Calculated properties

1. an adatom of Fe on free-standing monolayer 2H-MoSe2: rev-vdW-DF2 (remark: not checked against measurements) binding energy of the free neutral atom to the sheet (positive if bound) 1.86 eV